{"formula": "Hf2PSe2", "sg": "R-3m", "xc": "optB88-vdW", "DOS near EF (about ±0.2 eV) [states/eV per atom]": 0.298}
{"formula": "RuCuP", "sg": "F-43m", "xc": "HSE12", "DOS near EF (about ±0.2 eV) [states/eV per atom]": 0.359, "mean Fermi velocity ⟨vF⟩ [10⁵ m/s]": 8.238}
{"formula": "TiFeCoGa", "sg": "F-43m", "xc": "PBEsol", "DOS near EF (about ±0.2 eV) [states/eV per atom]": 0.192, "mean Fermi velocity ⟨vF⟩ [10⁵ m/s]": 2.331}
{"formula": "TaNbCo", "sg": "Fmmm", "xc": "PBEsol", "DOS near EF (about ±0.2 eV) [states/eV per atom]": 0.859, "Hill shear modulus [GPa]": 77.52, "VRH Young's modulus [GPa]": 208.9, "Drude plasma energy ħω_p averaged over directions [eV]": 3.655, "product of resistivity and electron mean free path, averaged over directions [10⁻¹⁶ Ω m²]": 12.61, "ν_VRH": 0.347}
{"formula": "Ti2N", "sg": "P63/mmc", "xc": "r2SCAN", "DOS near EF (about ±0.2 eV) [states/eV per atom]": 1.019, "Drude plasma energy ħω_p averaged over directions [eV]": 3.324, "Drude plasma frequency for light polarized in the basal plane [eV]": 2.893, "ħω_p,c [eV]": 4.051, "product of resistivity and electron mean free path, averaged over directions [10⁻¹⁶ Ω m²]": 10.02, "(ρλ)_ab [10⁻¹⁶ Ω m²]": 14.01}
{"formula": "MoGeSi", "sg": "Imm2", "case": "on the lattice of TiGeSi", "xc": "PBEsol", "DOS near EF (about ±0.2 eV) [states/eV per atom]": 0.362, "mean Fermi velocity ⟨vF⟩ [10⁵ m/s]": 4.701, "Drude plasma energy ħω_p averaged over directions [eV]": 4.031, "product of resistivity and electron mean free path, averaged over directions [10⁻¹⁶ Ω m²]": 16.05}
{"formula": "Ge3C", "sg": "R-3m", "xc": "HSEsol", "DOS near EF (about ±0.2 eV) [states/eV per atom]": 0.061}
{"formula": "TiAl", "sg": "Cm", "xc": "r2SCAN+rVV10", "DOS near EF (about ±0.2 eV) [states/eV per atom]": 0.465}
{"formula": "GaAlNAs", "sg": "P3m1", "xc": "r2SCAN-L", "DOS near EF (about ±0.2 eV) [states/eV per atom]": 0.070}
{"formula": "Ru3Ga", "sg": "I4/mmm", "xc": "TASK", "DOS near EF (about ±0.2 eV) [states/eV per atom]": 1.060, "mean Fermi velocity ⟨vF⟩ [10⁵ m/s]": 3.898}
{"formula": "infinite-layer CaCuO2", "case": "+1% biaxial strain in the (100) plane", "xc": "PBEsol", "DOS near EF (about ±0.2 eV) [states/eV per atom]": 0.177, "mean Fermi velocity ⟨vF⟩ [10⁵ m/s]": 6.677, "strain energy [meV per atom]": 1.419, "avg. in-plane stress (+ = tension) [GPa]": 2.257}
{"formula": "ZrCuIn2", "sg": "P4/mmm", "case": "on the lattice of ZrAgIn2", "xc": "PBEsol", "DOS near EF (about ±0.2 eV) [states/eV per atom]": 0.390, "mean Fermi velocity ⟨vF⟩ [10⁵ m/s]": 5.598}
{"formula": "HgSnSe", "sg": "Cmme", "xc": "HISS+SOC", "DOS near EF (about ±0.2 eV) [states/eV per atom]": 0.093}
{"formula": "BaCaIr2N2", "sg": "P-4m2", "xc": "MS-PBEl", "DOS near EF (about ±0.2 eV) [states/eV per atom]": 0.311}
{"formula": "MgSc2N", "sg": "P63/mmc", "xc": "HSEsol", "remark": "doubtful: the k-mesh, or the interpolation on it, may be too coarse", "DOS near EF (about ±0.2 eV) [states/eV per atom]": 0.730}
{"formula": "WMo2", "sg": "P-1", "case": "+3% biaxial strain in the (010) plane, other dimensions held", "xc": "HISS", "DOS near EF (about ±0.2 eV) [states/eV per atom]": 0.350, "strain energy [meV per atom]": 59.69, "avg. in-plane stress (+ = tension) [GPa]": 19.26}
{"formula": "Lu2N", "sg": "P-3m1", "case": "on the lattice of Y2N", "xc": "optB88-vdW", "DOS near EF (about ±0.2 eV) [states/eV per atom]": 1.002, "mean Fermi velocity ⟨vF⟩ [10⁵ m/s]": 2.811}
{"formula": "IrAlCu2", "sg": "P4mm", "xc": "WC", "DOS near EF (about ±0.2 eV) [states/eV per atom]": 0.305, "mean Fermi velocity ⟨vF⟩ [10⁵ m/s]": 6.111}
{"formula": "TiCuAl2", "sg": "R3m", "xc": "HISS", "DOS near EF (about ±0.2 eV) [states/eV per atom]": 0.316}
{"formula": "ScRhCu4", "sg": "F-43m", "case": "on the lattice of TiRhCu4", "xc": "r2SCAN", "DOS near EF (about ±0.2 eV) [states/eV per atom]": 0.620, "Drude plasma energy ħω_p averaged over directions [eV]": 3.979, "product of resistivity and electron mean free path, averaged over directions [10⁻¹⁶ Ω m²]": 12.44}
{"formula": "NbTi2Mo5", "sg": "I4/mmm", "case": "on the lattice of NbW2Mo5", "xc": "WC", "DOS near EF (about ±0.2 eV) [states/eV per atom]": 1.070}
{"formula": "LaNi2P2", "sg": "I4/mmm", "case": "+2% biaxial strain in the (001) plane", "xc": "PBEsol", "DOS near EF (about ±0.2 eV) [states/eV per atom]": 0.389, "Drude plasma energy ħω_p averaged over directions [eV]": 4.153, "Drude plasma frequency for light polarized in the basal plane [eV]": 3.953, "ħω_p,c [eV]": 4.526, "product of resistivity and electron mean free path, averaged over directions [10⁻¹⁶ Ω m²]": 14.59, "(ρλ)_ab [10⁻¹⁶ Ω m²]": 16.15}
{"formula": "PdAlTe4", "sg": "C2/m", "case": "-2.4% biaxial strain in the (001) plane", "xc": "HSE06", "DOS near EF (about ±0.2 eV) [states/eV per atom]": 0.315}
{"formula": "Au3Ag2In", "sg": "P-6m2", "xc": "LDA", "DOS near EF (about ±0.2 eV) [states/eV per atom]": 0.266}